Relaxed structures from a DFT study of Ti on Si's site next to a vacancy of Si in SiC (P63mc)

They can include metastable forms and reference structures, such as a clean host or a free molecule. Learned potentials proposed many of the starting structures, and made any amorphous part.

A periodic cell (C200Si198Ti, charge -2, net moment 2 μB), relaxed in HSE06:
399
Lattice="15.3638 0 0 -7.6819 13.3055 0 0 0 20.1123" pbc="T T T"
Si 0.001 0 0
Si 3.073 0 -0.001
Si 9.218 0.001 0
Si 12.291 0.001 -0.001
Si -1.536 2.661 0.001
Si 1.537 2.66 0
Si 4.609 2.66 0
Si 7.682 2.661 0
Si 10.755 2.661 0.001
Si -3.073 5.322 0.001
Si -0.001 5.322 -0.001
Si 6.146 5.322 0
Si 9.219 5.322 0
Si -4.609 7.983 0
Si -1.537 7.983 0
Si 1.536 7.983 0
Si 4.61 7.983 0
Si 7.683 7.983 0
Si -6.145 10.645 0
Si 0 10.645 -0.001
Si 3.073 10.645 0
C 0.001 -0.001 1.88
C 3.075 -0.001 1.879
C 6.148 0 1.879
C 9.22 0 1.883
C 12.29 0.001 1.88
C -1.536 2.661 1.882
C 1.538 2.661 1.88
C 4.61 2.661 1.882
C 7.683 2.661 1.884
C 10.756 2.661 1.885
C -3.072 5.321 1.885
C -0.001 5.322 1.88
C 3.075 5.323 1.878
C 6.147 5.322 1.883
C 9.219 5.322 1.885
C -4.608 7.982 1.884
C -1.536 7.982 1.883
C 1.537 7.983 1.884
C 4.609 7.983 1.884
C 7.683 7.982 1.883
C -6.145 10.644 1.882
C -3.072 10.642 1.879
C 0.001 10.644 1.882
C 3.073 10.644 1.884
C 6.146 10.642 1.878
Si 0.002 1.773 2.518
Si 3.073 1.77 2.52
Si 6.145 1.773 2.515
Si 9.219 1.774 2.517
Si 12.294 1.773 2.518
Si -1.534 4.433 2.518
Si 1.538 4.436 2.511
Si 4.608 4.435 2.514
Si 7.682 4.434 2.516
Si 10.756 4.434 2.517
Si -3.072 7.095 2.517
Si 0.001 7.094 2.516
Si 3.073 7.094 2.516
Si 6.146 7.096 2.515
Si 9.219 7.096 2.516
Si -4.609 9.758 2.515
Si -1.536 9.757 2.513
Si 1.537 9.757 2.515
Si 4.611 9.758 2.516
Si 7.682 9.758 2.514
Si -6.142 12.42 2.52
Si -3.071 12.417 2.513
Si 0.001 12.418 2.513
Si 3.075 12.419 2.516
Si 6.145 12.417 2.511
C 0.001 1.773 4.397
C 3.076 1.77 4.402
C 6.147 1.774 4.402
C 9.22 1.774 4.406
C 12.294 1.773 4.406
C -1.534 4.433 4.406
C 1.538 4.439 4.386
C 4.61 4.437 4.4
C 7.683 4.435 4.406
C 10.756 4.434 4.407
C -3.072 7.095 4.406
C 0.001 7.094 4.404
C 3.074 7.095 4.404
C 6.146 7.096 4.404
C 9.219 7.096 4.406
C -4.608 9.756 4.402
C -1.533 9.754 4.4
C 1.538 9.756 4.404
C 4.611 9.756 4.404
C 7.68 9.756 4.4
C -6.141 12.418 4.402
C -3.067 12.415 4.39
C 0.005 12.417 4.4
C 3.076 12.418 4.404
C 6.143 12.415 4.386
Si 0.011 0.004 5.04
Si 1.538 2.65 5.039
Si -1.527 2.655 5.036
Si 4.604 2.662 5.027
Si 7.681 2.659 5.031
Si 10.759 2.658 5.031
Si -3.068 5.32 5.031
Si 0.007 5.315 5.032
Si 3.069 5.317 5.031
Si 6.143 5.322 5.028
Si 9.219 5.322 5.03
Si -4.608 7.985 5.031
Si -1.533 7.982 5.028
Si 1.538 7.981 5.028
Si 4.609 7.983 5.029
Si 7.681 7.985 5.028
Si -6.148 10.648 5.027
Si -3.07 10.647 5.025
Si 0.001 10.644 5.027
Si 3.076 10.644 5.029
Si 6.148 10.65 5.031
Si -1.537 13.301 5.025
Si 1.54 13.303 5.028
Si 4.619 13.302 5.032
Si 3.068 0.002 5.061
C 6.17 0 6.902
C 9.224 -0.001 6.911
C 12.286 0.002 6.915
C -1.538 2.662 6.917
C 4.617 2.675 6.9
C 7.685 2.663 6.915
C 10.756 2.662 6.915
C 1.538 2.805 6.852
C -3.073 5.321 6.915
C -0.005 5.325 6.915
C 3.082 5.327 6.915
C 6.148 5.325 6.911
C 9.219 5.322 6.914
C -1.533 7.978 6.911
C 1.538 7.982 6.913
C 4.61 7.983 6.913
C 7.681 7.979 6.911
C 10.755 7.979 6.915
C -3.06 10.623 6.902
C 0.002 10.643 6.912
C 3.075 10.644 6.913
C 6.145 10.634 6.916
C 9.211 10.631 6.9
C -4.47 13.225 6.887
C 7.559 13.232 6.852
Si 4.623 0.908 7.53
Si 7.69 0.886 7.543
Si 10.76 0.885 7.543
Si 3.066 3.525 7.546
Si 9.221 3.547 7.543
Si 12.298 3.544 7.544
Si 6.144 3.551 7.543
Si -1.532 6.206 7.543
Si 1.538 6.201 7.541
Si 4.609 6.209 7.543
Si 7.681 6.209 7.542
Si 10.757 6.208 7.543
Si -3.068 8.864 7.543
Si 0.001 8.869 7.54
Si 3.074 8.87 7.541
Si 6.146 8.87 7.543
Si 9.215 8.87 7.543
Si -4.62 11.509 7.53
Si -1.542 11.534 7.535
Si 1.538 11.531 7.54
Si 4.617 11.534 7.541
Si 7.699 11.549 7.546
Si 13.854 0.888 7.55
Si 0.012 3.525 7.55
C 7.709 0.887 9.435
C 10.757 0.887 9.436
C 13.809 0.884 9.44
C 4.74 0.982 9.382
C 9.223 3.549 9.435
C 12.293 3.547 9.437
C -0.007 3.565 9.44
C 3.076 3.556 9.438
C 6.163 3.578 9.436
C -1.535 6.208 9.436
C 1.536 6.213 9.435
C 4.61 6.214 9.436
C 7.683 6.209 9.435
C 10.756 6.205 9.435
C -3.06 8.847 9.435
C 9.201 8.84 9.436
C 0 8.871 9.434
C 3.071 8.871 9.434
C 6.142 8.867 9.436
C -4.626 11.371 9.382
C -1.542 11.534 9.43
C 1.536 11.531 9.434
C 4.606 11.53 9.435
C 7.677 11.524 9.438
C 1.452 0.936 9.591
Ti 3.031 0.024 9.902
Si 6.156 0.015 10.046
Si 4.624 2.686 10.048
Si -3.081 10.628 10.046
Si -0.006 10.648 10.05
Si 9.204 10.619 10.048
Si 0.004 0.01 10.058
Si 9.227 0.001 10.054
Si 12.293 0.001 10.054
Si -1.527 2.656 10.052
Si 1.529 2.653 10.058
Si 7.684 2.664 10.051
Si 10.759 2.66 10.053
Si -3.07 5.319 10.053
Si 0 5.32 10.054
Si 3.072 5.319 10.053
Si 6.149 5.332 10.055
Si 9.219 5.322 10.053
Si -1.533 7.975 10.054
Si 1.536 7.983 10.053
Si 4.608 7.984 10.054
Si 7.675 7.975 10.055
Si 10.753 7.98 10.051
Si 3.073 10.645 10.053
Si 6.147 10.647 10.053
C 6.147 0.002 11.94
C 9.218 -0.001 11.944
C -1.537 2.661 11.944
C 4.609 2.668 11.943
C 7.681 2.662 11.942
C 10.754 2.661 11.943
C -3.073 5.322 11.943
C -0.001 5.329 11.946
C 3.071 5.328 11.945
C 6.144 5.327 11.945
C 9.217 5.323 11.942
C -1.536 7.984 11.944
C 1.535 7.986 11.943
C 4.606 7.985 11.944
C 7.677 7.982 11.945
C 10.753 7.983 11.942
C -3.073 10.642 11.94
C -0.003 10.646 11.94
C 3.07 10.645 11.943
C 6.139 10.643 11.945
C 9.212 10.641 11.943
C 4.603 13.303 11.947
C 1.532 2.69 11.966
C -4.607 13.304 12.005
C 7.655 13.295 11.966
Si 0.006 1.771 12.565
Si 3.061 1.769 12.56
Si 6.139 1.775 12.564
Si 9.217 1.774 12.567
Si 12.294 1.773 12.567
Si -1.534 4.434 12.567
Si 1.534 4.44 12.58
Si 4.605 4.435 12.569
Si 7.679 4.436 12.567
Si 10.755 4.435 12.567
Si -3.074 7.097 12.567
Si -0.002 7.097 12.57
Si 3.071 7.097 12.569
Si 6.143 7.098 12.571
Si 9.216 7.098 12.567
Si -4.613 9.763 12.564
Si -1.542 9.76 12.566
Si 1.533 9.759 12.567
Si 4.608 9.758 12.569
Si 7.68 9.761 12.569
Si -6.147 12.431 12.56
Si -3.084 12.425 12.563
Si -0.005 12.422 12.566
Si 3.071 12.419 12.57
Si 6.14 12.418 12.58
C -0.001 1.775 14.466
C 3.072 1.784 14.469
C 6.144 1.775 14.462
C 9.217 1.775 14.462
C 12.29 1.774 14.464
C -1.537 4.436 14.464
C 1.535 4.446 14.474
C 4.608 4.439 14.465
C 7.681 4.436 14.462
C 10.754 4.436 14.462
C -3.074 7.097 14.462
C -0.002 7.099 14.465
C 3.071 7.099 14.464
C 6.143 7.097 14.465
C 9.217 7.097 14.462
C -4.611 9.758 14.462
C -1.537 9.757 14.462
C 1.534 9.759 14.462
C 4.606 9.757 14.464
C 7.678 9.756 14.465
C -6.155 12.414 14.469
C -3.065 12.414 14.469
C 0 12.419 14.462
C 3.07 12.418 14.465
C 6.135 12.414 14.474
Si 3.071 0.001 15.068
Si 6.143 -0.001 15.081
Si 9.216 0 15.081
Si 12.288 -0.001 15.085
Si -1.535 2.66 15.081
Si 1.536 2.664 15.081
Si 4.605 2.662 15.081
Si 7.679 2.661 15.08
Si 10.754 2.661 15.081
Si -3.073 5.323 15.081
Si -0.001 5.325 15.085
Si 3.071 5.325 15.085
Si 6.143 5.323 15.082
Si 9.217 5.323 15.081
Si -4.61 7.986 15.08
Si -1.538 7.985 15.081
Si 1.535 7.985 15.082
Si 4.607 7.985 15.083
Si 7.68 7.985 15.082
Si -6.149 10.648 15.081
Si -3.073 10.647 15.081
Si -0.002 10.646 15.08
Si 3.07 10.645 15.082
Si 6.142 10.644 15.085
Si 7.679 13.304 15.081
C 3.072 0 16.965
C 6.146 0.001 16.97
C 9.217 0.001 16.969
C 12.288 0.001 16.972
C 15.361 0 16.971
C -1.538 2.662 16.97
C 1.535 2.663 16.971
C 4.61 2.663 16.97
C 7.682 2.662 16.969
C 10.754 2.662 16.969
C -3.074 5.323 16.969
C -0.003 5.324 16.972
C 3.073 5.324 16.973
C 6.146 5.323 16.97
C 9.218 5.322 16.969
C -4.61 7.983 16.969
C -1.538 7.984 16.969
C 1.535 7.984 16.97
C 4.608 7.984 16.97
C 7.682 7.983 16.97
C -3.074 10.643 16.97
C -0.001 10.645 16.969
C 3.071 10.645 16.97
C 6.144 10.643 16.973
C 9.217 10.643 16.97
Si 1.536 0.887 17.595
Si 4.607 0.887 17.595
Si 7.681 0.888 17.598
Si 10.753 0.888 17.598
Si 13.827 0.888 17.598
Si -0.001 3.548 17.598
Si 3.072 3.548 17.597
Si 6.145 3.548 17.598
Si 9.218 3.548 17.597
Si 12.291 3.548 17.598
Si -1.538 6.21 17.598
Si 1.535 6.21 17.598
Si 4.609 6.21 17.599
Si 7.682 6.209 17.598
Si 10.754 6.21 17.597
Si -3.074 8.871 17.598
Si -0.001 8.871 17.597
Si 3.072 8.871 17.598
Si 6.145 8.87 17.599
Si 9.218 8.871 17.598
Si -4.61 11.533 17.595
Si -1.538 11.532 17.596
Si 1.535 11.532 17.597
Si 4.608 11.532 17.598
Si 7.682 11.532 17.597
C 1.537 0.887 19.487
C 4.609 0.887 19.487
C 7.683 0.888 19.489
C 10.754 0.888 19.489
C 13.827 0.887 19.489
C -0.001 3.548 19.489
C 3.073 3.548 19.488
C 6.146 3.548 19.49
C 9.219 3.548 19.49
C 12.29 3.548 19.489
C -1.538 6.209 19.489
C 1.536 6.21 19.489
C 4.611 6.21 19.489
C 7.683 6.209 19.489
C 10.755 6.209 19.49
C -3.073 8.869 19.489
C 0 8.87 19.489
C 3.073 8.87 19.49
C 6.146 8.869 19.489
C 9.218 8.869 19.49
C -4.609 11.531 19.487
C -1.536 11.531 19.488
C 1.536 11.532 19.489
C 4.609 11.531 19.489
C 7.682 11.531 19.488
Si 6.145 0.001 20.11
Si 3.074 5.322 20.11
Si -3.074 10.644 20.11
Si 6.146 10.644 20.11

A periodic cell (C200Si198Ti, charge -3, net moment 1 μB), relaxed in HSE06:
399
Lattice="15.3638 0 0 -7.6819 13.3055 0 0 0 20.1123" pbc="T T T"
Si 0.003 -0.001 0.007
Si 3.072 -0.001 0.008
Si 6.144 0 0.002
Si 9.218 0.001 0
Si 12.291 0.001 0
Si -1.535 2.659 0.003
Si 1.538 2.657 0.007
Si 4.607 2.658 0.005
Si 7.681 2.66 0.002
Si 10.755 2.661 0.002
Si -3.073 5.322 0.002
Si -0.001 5.32 0.001
Si 3.073 5.32 0
Si 6.146 5.321 0.001
Si 9.219 5.322 0.002
Si -4.609 7.984 0.002
Si -1.537 7.983 0.001
Si 1.536 7.982 0.001
Si 4.61 7.983 0.001
Si 7.683 7.984 0.002
Si -6.145 10.648 0.007
Si -3.074 10.646 0.002
Si -0.001 10.645 -0.001
Si 3.074 10.645 0.001
Si 6.147 10.644 0
C 6.147 -0.001 1.882
C 9.22 -0.001 1.882
C 12.29 0.001 1.877
C -1.536 2.659 1.884
C 1.539 2.656 1.888
C 4.608 2.658 1.888
C 7.683 2.66 1.885
C 10.755 2.66 1.885
C -3.072 5.321 1.885
C -0.001 5.32 1.881
C 3.074 5.321 1.88
C 6.146 5.321 1.884
C 9.219 5.322 1.885
C -4.608 7.983 1.884
C -1.535 7.981 1.883
C 1.537 7.981 1.883
C 4.609 7.982 1.884
C 7.683 7.983 1.884
C -6.145 10.648 1.888
C -3.072 10.643 1.882
C 0.002 10.643 1.88
C 3.074 10.643 1.882
C 6.146 10.641 1.876
C -7.68 13.302 1.886
C -4.608 13.303 1.887
Si 0 1.767 2.529
Si 3.073 1.762 2.54
Si 6.145 1.771 2.521
Si 9.219 1.772 2.518
Si 12.294 1.771 2.521
Si -1.535 4.431 2.52
Si 1.537 4.432 2.515
Si 4.608 4.432 2.518
Si 7.682 4.434 2.518
Si 10.756 4.434 2.519
Si -3.072 7.096 2.519
Si 0.001 7.093 2.517
Si 3.074 7.093 2.518
Si 6.146 7.096 2.517
Si 9.219 7.097 2.518
Si -4.609 9.76 2.522
Si -1.536 9.757 2.516
Si 1.538 9.756 2.516
Si 4.612 9.758 2.518
Si 7.682 9.761 2.519
Si -6.141 12.424 2.548
Si -3.074 12.418 2.532
Si 0.001 12.417 2.516
Si 3.076 12.418 2.517
Si 6.145 12.415 2.519
C -0.003 1.77 4.403
C 3.076 1.763 4.423
C 6.148 1.773 4.405
C 9.22 1.773 4.406
C 12.292 1.772 4.407
C -1.536 4.433 4.407
C 1.538 4.437 4.392
C 4.611 4.436 4.401
C 7.683 4.434 4.407
C 10.755 4.434 4.407
C -3.072 7.095 4.407
C 0.002 7.092 4.404
C 3.074 7.093 4.405
C 6.147 7.096 4.404
C 9.219 7.096 4.406
C -4.608 9.757 4.404
C -1.53 9.751 4.399
C 1.54 9.753 4.404
C 4.61 9.754 4.404
C 7.68 9.757 4.401
C -6.139 12.425 4.427
C -3.07 12.417 4.404
C 0.008 12.414 4.398
C 3.074 12.417 4.402
C 6.139 12.413 4.381
Si 1.534 2.641 5.035
Si -1.527 2.653 5.041
Si 4.604 2.658 5.034
Si 7.681 2.657 5.033
Si 10.759 2.657 5.033
Si -3.069 5.32 5.033
Si 0.005 5.314 5.034
Si 3.071 5.314 5.034
Si 6.144 5.322 5.03
Si 9.219 5.323 5.031
Si -4.608 7.989 5.033
Si -1.533 7.981 5.03
Si 1.538 7.979 5.029
Si 4.61 7.983 5.03
Si 7.682 7.99 5.03
Si -3.067 10.648 5.032
Si 0.002 10.642 5.028
Si 3.077 10.644 5.029
Si -6.149 10.657 5.037
Si 6.148 10.655 5.037
Si -1.535 13.297 5.032
Si 1.541 13.301 5.031
Si 4.62 13.298 5.038
Si 0.001 0 5.098
Si 3.068 -0.001 5.154
C 6.202 0.001 6.903
C 9.228 -0.001 6.912
C 12.267 0.006 6.917
C 4.625 2.669 6.902
C 7.689 2.663 6.916
C 10.753 2.662 6.916
C 13.818 2.66 6.918
C 1.533 2.851 6.853
C -0.007 5.326 6.916
C 3.083 5.324 6.917
C 6.15 5.325 6.912
C 9.219 5.323 6.915
C 12.289 5.321 6.916
C -1.529 7.972 6.912
C 1.539 7.978 6.914
C 4.609 7.979 6.914
C 7.682 7.981 6.912
C 10.754 7.981 6.916
C -3.048 10.605 6.903
C 0.007 10.639 6.911
C 3.075 10.641 6.913
C 6.145 10.628 6.917
C 9.214 10.641 6.901
C 7.573 13.265 6.877
C -4.466 13.24 6.965
Si 4.639 0.879 7.517
Si 7.7 0.883 7.542
Si 10.758 0.882 7.541
Si 13.865 0.861 7.53
Si 6.147 3.548 7.544
Si 9.221 3.549 7.543
Si 12.296 3.541 7.543
Si -1.534 6.206 7.543
Si 1.538 6.198 7.541
Si 4.611 6.209 7.543
Si 7.682 6.214 7.542
Si 10.755 6.212 7.543
Si -3.063 8.862 7.542
Si 0.002 8.867 7.539
Si 3.075 8.869 7.539
Si 6.146 8.876 7.539
Si 9.215 8.886 7.541
Si -4.598 11.526 7.516
Si -1.54 11.535 7.531
Si 1.54 11.531 7.538
Si 4.621 11.538 7.534
Si 7.694 11.599 7.525
Si -0.009 3.53 7.558
Si 3.083 3.523 7.554
C 7.715 0.889 9.436
C 10.753 0.889 9.436
C 13.794 0.887 9.434
C 4.763 0.995 9.377
C -0.017 3.577 9.443
C 3.079 3.558 9.443
C 6.167 3.584 9.436
C 9.223 3.552 9.436
C 12.289 3.55 9.437
C -1.537 6.211 9.437
C 1.536 6.213 9.437
C 4.611 6.216 9.437
C 7.683 6.211 9.435
C 10.755 6.207 9.435
C -3.058 8.846 9.435
C 9.199 8.841 9.434
C 0.001 8.871 9.434
C 3.071 8.871 9.434
C 6.141 8.869 9.436
C -4.626 11.356 9.377
C -1.541 11.536 9.429
C 1.536 11.531 9.434
C 4.604 11.531 9.434
C 7.676 11.53 9.433
C 1.417 0.969 9.585
Ti 3.009 0.046 9.739
Si -0.011 0.018 10.039
Si 6.157 0.019 10.043
Si 12.29 0.003 10.049
Si 4.631 2.684 10.046
Si 7.685 2.664 10.049
Si 13.831 2.651 10.047
Si 10.752 7.985 10.047
Si -3.086 10.632 10.041
Si 3.074 10.647 10.05
Si 9.203 10.625 10.036
Si -0.008 10.65 10.047
Si 6.152 10.653 10.044
Si 9.228 0.003 10.054
Si 1.52 2.667 10.059
Si 10.758 2.66 10.051
Si -3.072 5.32 10.051
Si -0.005 5.326 10.055
Si 3.073 5.321 10.053
Si 6.152 5.335 10.054
Si 9.219 5.324 10.051
Si -1.535 7.978 10.053
Si 1.536 7.984 10.052
Si 4.61 7.987 10.052
Si 7.675 7.979 10.052
C 3.078 0.001 11.944
C 6.15 0.003 11.938
C 9.219 -0.001 11.945
C -1.538 2.663 11.943
C 4.612 2.671 11.941
C 7.682 2.664 11.942
C 10.754 2.662 11.943
C -3.073 5.324 11.943
C -0.001 5.332 11.949
C 3.072 5.331 11.946
C 6.145 5.329 11.946
C 9.217 5.324 11.942
C -4.611 7.985 11.94
C -1.535 7.986 11.945
C 1.535 7.987 11.943
C 4.607 7.987 11.944
C 7.677 7.984 11.945
C -3.073 10.643 11.936
C -0.002 10.647 11.94
C 3.07 10.645 11.942
C 6.14 10.644 11.942
C 9.212 10.642 11.937
C 4.602 13.303 11.946
C 1.532 2.695 11.966
C 7.656 13.298 11.957
Si 3.063 1.758 12.536
Si -6.136 12.439 12.532
Si -3.096 12.433 12.539
Si 0.007 1.771 12.557
Si 6.139 1.774 12.56
Si 9.217 1.775 12.565
Si 12.294 1.772 12.565
Si -1.534 4.434 12.565
Si 1.535 4.442 12.579
Si 4.606 4.435 12.567
Si 7.679 4.437 12.566
Si 10.755 4.436 12.565
Si -3.075 7.1 12.565
Si -0.002 7.1 12.57
Si 3.072 7.099 12.568
Si 6.144 7.1 12.569
Si 9.217 7.101 12.565
Si -4.614 9.767 12.557
Si -1.544 9.764 12.563
Si 1.533 9.761 12.565
Si 4.609 9.761 12.566
Si 7.682 9.765 12.563
Si -0.007 12.423 12.564
Si 3.072 12.42 12.569
Si 6.144 12.42 12.573
C -0.001 1.776 14.463
C 3.072 1.782 14.456
C 6.144 1.776 14.46
C 9.217 1.776 14.462
C 12.29 1.775 14.463
C -1.537 4.437 14.464
C 1.535 4.448 14.475
C 4.608 4.44 14.465
C 7.681 4.437 14.462
C 10.754 4.437 14.462
C -3.074 7.098 14.462
C -0.002 7.1 14.466
C 3.072 7.1 14.465
C 6.144 7.099 14.465
C 9.217 7.098 14.462
C -4.611 9.76 14.459
C -1.537 9.759 14.461
C 1.534 9.759 14.462
C 4.606 9.758 14.464
C 7.678 9.758 14.463
C -6.151 12.418 14.454
C -3.067 12.417 14.457
C 0 12.42 14.461
C 3.07 12.419 14.465
C 6.137 12.416 14.471
Si 0.001 -0.001 15.073
Si 3.071 0.002 15.061
Si 6.14 -0.001 15.075
Si 9.216 0 15.08
Si 12.29 0 15.083
Si -1.533 2.66 15.079
Si 1.539 2.662 15.074
Si 4.603 2.66 15.075
Si 7.678 2.661 15.079
Si 10.755 2.661 15.08
Si -3.073 5.324 15.08
Si -0.001 5.326 15.085
Si 3.072 5.326 15.085
Si 6.143 5.323 15.081
Si 9.217 5.324 15.08
Si -4.61 7.989 15.078
Si -1.538 7.987 15.08
Si 1.535 7.986 15.082
Si 4.608 7.986 15.082
Si 7.681 7.987 15.08
Si -0.003 10.647 15.079
Si 3.071 10.646 15.081
Si 6.144 10.646 15.082
Si -6.147 10.653 15.073
Si -3.074 10.651 15.075
C -0.001 0.001 16.967
C 3.072 0.001 16.961
C 6.145 0.002 16.968
C 9.217 0.001 16.969
C 12.289 0.002 16.971
C -1.537 2.662 16.97
C 1.536 2.662 16.968
C 4.609 2.662 16.968
C 7.681 2.662 16.969
C 10.754 2.663 16.969
C -3.074 5.323 16.969
C -0.002 5.324 16.973
C 3.074 5.324 16.973
C 6.146 5.323 16.97
C 9.218 5.323 16.969
C -4.61 7.984 16.968
C -1.538 7.984 16.969
C 1.536 7.984 16.97
C 4.609 7.984 16.97
C 7.682 7.984 16.969
C -6.146 10.645 16.967
C -3.074 10.645 16.967
C -0.001 10.645 16.968
C 3.072 10.645 16.969
C 6.145 10.644 16.971
Si 1.537 0.886 17.595
Si 4.606 0.887 17.595
Si 7.679 0.887 17.597
Si 10.754 0.888 17.598
Si 13.829 0.887 17.598
Si 0.001 3.547 17.599
Si 3.072 3.546 17.598
Si 6.143 3.547 17.598
Si 9.217 3.549 17.597
Si 12.291 3.548 17.598
Si -1.538 6.21 17.599
Si 1.536 6.209 17.599
Si 4.609 6.21 17.599
Si 7.682 6.21 17.598
Si 10.754 6.211 17.597
Si -3.074 8.873 17.597
Si -0.001 8.871 17.597
Si 3.072 8.871 17.598
Si 6.146 8.871 17.598
Si 9.218 8.874 17.598
Si -4.611 11.535 17.595
Si -1.539 11.533 17.596
Si 1.535 11.533 17.597
Si 4.609 11.532 17.598
Si 7.683 11.533 17.597
C 1.537 0.886 19.488
C 4.608 0.886 19.489
C 7.682 0.887 19.488
C 10.754 0.888 19.488
C 13.829 0.886 19.489
C 0.001 3.547 19.491
C 3.073 3.547 19.49
C 6.145 3.547 19.491
C 9.218 3.548 19.49
C 12.291 3.548 19.49
C -1.538 6.209 19.489
C 1.536 6.209 19.489
C 4.61 6.209 19.49
C 7.683 6.209 19.489
C 10.755 6.209 19.49
C -3.073 8.87 19.489
C 0 8.87 19.489
C 3.073 8.87 19.489
C 6.146 8.868 19.488
C 9.219 8.872 19.49
C -4.609 11.532 19.488
C -1.536 11.531 19.488
C 1.537 11.532 19.488
C 4.609 11.531 19.488
C 7.682 11.531 19.488
